Simulation summary

When a neutral W interstitial in α-tungsten (cell size N<sub>atoms</sub> = 32) is calculated with PBEsol, the largest displacement magnitude among host-lattice atoms is 0.542 Å.